According to r²SCAN+rVV10, a surface W atom (bonded to 10 W, and to Sn of the adsorbate; level with the adsorbate-free surface's top heavy atom; one of 2 alike) beside reacted SnCl4 (split into Sn (on W) and 4 × Cl (on W)) on clean W(110) (surface coverage 0.88 nm⁻²) (remark: other products may be lower) has a shortest W–W bond of 2.65 Å, an upper end of the W–W bond-length range of 3.27 Å and an interatomic distance of the W-Sn bond (substrate to adsorbate) of 2.73 Å.